First-principles data

Calculations on Mn2HoO5 [Pbam, #55] with r2SCAN+U yield a hole mass parallel to the c-axis of 4.2 m0 and a hole effective mass along [100] of 4.4 m0. With r2SCAN+rVV10, we obtain for Cu5AgCl12 [P-1, #2] a hole effective mass mh* at 6° to the [110] axis of 0.75 m0 and a hole mass 22° off the a-axis of 3.1 m0. Calculations on IrNiSr2O6 [P1, #1] with r2SCAN+U yield an effective mass of holes at 25° to the c-axis of 3.0 m0, a hole effective mass mh* at 6° from the (100) normal of 4.4 m0 and a mh* (30° from b*) of 4.7 m0. Calculations on Rb3PmB2O6 [P-3m1, #164] with r2SCAN yield an in-plane (ab) hole effective mass of 1.7 m0. With r2SCAN, we obtain for BaSnO3 [Pnma] an effective mass of holes in the b direction of 2.2 m0, a hole mass parallel to the c-axis of 3.5 m0 and a hole effective mass along [100] of 24 m0. With r2SCAN+rVV10, we obtain for YO(NO3) (yttrium oxide nitrate) [Aem2, #39] an effective mass of holes in the b direction of 1.4 m0, a hole effective mass along [100] of 5.1 m0 and a hole mass parallel to the c-axis of 12 m0. Calculations on NiNaCsH6 [P312, #149] with r2SCAN yield an in-plane (ab) hole effective mass of 28 m0 and a hole mass parallel to the c-axis of 27 m0. With r2SCAN+U, we obtain for Li3FeF6 [Pna21] a hole mass parallel to the c-axis of 14 m0 and a hole effective mass along [100] of 34 m0. Calculations on C2H7N4SBr [P-1, #2] with r2SCAN+rVV10 yield a hole effective mass mh* at 8° from the (001) normal of 2.0 m0, a hole effective mass mh* at 10° from the (100) normal of 4.7 m0 and a hole effective mass mh* at 3° from [010] of 9.0 m0. With r2SCAN+rVV10, we obtain for C32H32N2O4Zn [C2, #5] a hole effective mass mh* at 4° from the (001) normal of 8.8 m0 and an effective mass of holes in the b direction of 11 m0. With r2SCAN+U, we obtain for Co6OF11 [Cm, #8] a hole mass 3° off the a-axis of 20 m0, an effective mass of holes in the b direction of 38 m0 and a hole effective mass mh* at 3° from the (001) normal of 50 m0. Calculations on Tl2SrHgBr6 [R3] with r2SCAN+rVV10 yield an in-plane (ab) hole effective mass of 3.2 m0 and a hole mass parallel to the c-axis of 5.5 m0. With r2SCAN+rVV10, we obtain for CsLiHg2Br6 [R-3] an in-plane (ab) hole effective mass of 2.0 m0. With r2SCAN+U, we obtain for MnNbF6 [P-1] an effective mass of holes at 13° to the c-axis of 15 m0 and a mh* (37° from b*) of 23 m0. With r2SCAN+U, we obtain for K2NiC2O6 [R-3m, #166] an in-plane (ab) hole effective mass of 1.4 m0 and a hole mass parallel to the c-axis of 27 m0. Calculations on Zn2K4Rb2O5 [C2/m, #12] with r2SCAN yield a [10−1] hole mass of 2.8 m0 and an effective mass of holes in the b direction of 44 m0.